First-principles data

crystal	symmetry	system	theory	density of states within about 0.4 eV of the Fermi level [states/eV per atom]
Mo₂NbS₈W	P6̄m2	In-on-Mo substitution, 1 in 8	PBE+D3(BJ)	0.329